Formula  Space group  Method  E_mix (ref. MgO and CdO, both Fm-3m) [meV per atom]
MgCdO2  #123  revTPSS  146.7